Simulation summary

| Compound | Space group | Case | Method | Remark | Result |
|---|---|---|---|---|---|
| L12 TiPt3 | Pm-3m | Ru substituting for Ti, 1 in 8 | r2SCAN | doubtful | density of states within about 0.4 eV of the Fermi energy 0.535 states/eV per atom |
| CuAuSi | F-43m, no. 216 | Co atom occupying a Cu lattice site, 1 in 8 | AM05 | - | density of states within about 0.4 eV of the Fermi energy 0.397 states/eV per atom |
| In3Pd2 | P-3m1, no. 164 | - | WC | doubtful | density of states within about 0.4 eV of the Fermi energy 0.328 states/eV per atom |
| SnGaAg2Se4 | I-4, no. 82 | neutral Ga-on-Sn antisite, 40-atom cell | PBEsol | - | density of states within about 0.4 eV of the Fermi energy 0.251 states/eV per atom |
| Rh5NbSi | P4/mmm, no. 123 | neutral Rh-on-Nb antisite, 28-atom cell | r2SCAN | - | density of states within about 0.4 eV of the Fermi energy 0.818 states/eV per atom |
| RhTi3Hf2 | R-3m, no. 166 | neutral Ti-on-Hf antisite, 24-atom cell | PBEsol | - | density of states within about 0.4 eV of the Fermi energy 1.256 states/eV per atom |
| fluorite-type Sn2Pt | - | - | PBEsol | - | density of states within about 0.4 eV of the Fermi energy 0.367 states/eV per atom |
| Ni4PtFe3 | Cmmm, no. 65 | - | PBEsol | - | density of states within about 0.4 eV of the Fermi energy 0.836 states/eV per atom; spin polarisation in the vicinity of the Fermi level -47.73 %; isotropic shear modulus μ (Hill approximation) 96.99 GPa; E_Hill 254.2 GPa; ω_max(Γ) of the simulation cell 273.9 cm^-1; largest on-site spin moment 2.814 Bohr magnetons |
| fcc iridium | - | substitutional Cr, 1 in 27 | OFR2 | - | density of states within about 0.4 eV of the Fermi energy 0.874 states/eV per atom |
| ZnCuPdCa | R3m, no. 160 | - | PBEsol | - | density of states within about 0.4 eV of the Fermi energy 0.414 states/eV per atom |
| PtLa4SeS2 | P2/m, no. 10 | - | HSE06 | - | density of states within about 0.4 eV of the Fermi energy 0.490 states/eV per atom |
| Cu8Pt2Rh | C2/m, no. 12 | neutral Rh-on-Cu antisite (site 4 of 4), 33-atom cell | PBEsol | - | density of states within about 0.4 eV of the Fermi energy 0.680 states/eV per atom |
| BaFeCoP2 | I-4m2 | - | r2SCAN | - | density of states within about 0.4 eV of the Fermi energy 0.469 states/eV per atom |
| Ga2InBAs4 | R3m, no. 160 | Zn atom occupying an In lattice site, 1 in 4 | r2SCAN | - | density of states within about 0.4 eV of the Fermi energy 0.100 states/eV per atom |
| Y4O | Pm-3m, no. 221 | Hf atom occupying an Y lattice site (12-fold site), 1 in 32 | SG4 | - | density of states within about 0.4 eV of the Fermi energy 1.194 states/eV per atom |
| Al2Cu2Pd2TiZr | P-4m2, no. 115 | neutral Ti-on-Zr antisite, 32-atom cell | HSE03 | - | density of states within about 0.4 eV of the Fermi energy 0.376 states/eV per atom |